Calculated properties

Ba₂Cu₂Se₃ (Cm)
functional: r²SCAN
V/N: 30 Å^3/atom

CaCu2O3 (C2/c)
functional: r²SCAN
V/N: 12 Å^3/atom